Calculated properties

CH2* → CH* + H* on Rh(100) | RPBE//rev-vdW-DF2 | forward barrier E_a,fwd, referenced to the adsorbed reactant 0.03 eV
reaction Ir(CH2CHCHCH2)(Cp)* → Ir(CH2CHCHCH2)* + (Cp)* on Ir(211) precovered with 1.6 (Cp) per nm², in-plane cell area 1.82 nm² | r2SCAN+rVV10//rev-vdW-DF2 (remark: the same calculation in rev-vdW-DF2 missed its lab check on clean surfaces' barriers; the barrier may be too high, as the path starts above the reactants' lowest state; DFT didn't follow the whole path) | forward barrier E_a,fwd, referenced to the adsorbed reactant 1.57 eV | E_a,app (from the gas-phase reactant) -2.74 eV
MoF5* → MoF4* + F* on Mo(110) already carrying 7.1 × 10¹⁴ CH3/cm², in-plane cell area 1.12 nm² | rev-vdW-DF2 (remark: this method missed its lab check on clean surfaces' barriers; the layer rearranges into a higher form than its reference, and a lower one may exist; the barrier may be too high, as the path starts above the reactants' lowest state) | forward barrier E_a,fwd, referenced to the adsorbed reactant 0.54 eV
reaction N2H4* → 2 NH2* on Ru(0001) precovered with 2.0 tmm per nm², 1.02 nm² cell, tmm: trimethylenemethane | r2SCAN+rVV10//rev-vdW-DF2 (remark: the same calculation in rev-vdW-DF2 missed its lab check on clean surfaces' barriers) | forward barrier E_a,fwd, referenced to the adsorbed reactant 0.37 eV | reverse reaction barrier with respect to separately adsorbed products 2.33 eV | difference in gas-referenced transition-state energy between the covered and clean surfaces (covered − clean) 0.40 eV
cyclo[CH(SiH2)CHCHCHCH]* → cyclo[CH(SiH)CHCHCHCH]* + H* step on tetragonal MoSi2(110) (Mo/Si termination) | RPBE//rev-vdW-DF2 | forward barrier E_a,fwd, referenced to the adsorbed reactant 0.26 eV
the reaction Al(N(CH3)2)(Cp)* → Al(Cp)* + N(CH3)2* on Al-terminated Ni2Al3(10-11) | rev-vdW-DF2 (remark: this method missed its lab check) | forward barrier E_a,fwd, referenced to the adsorbed reactant 0.75 eV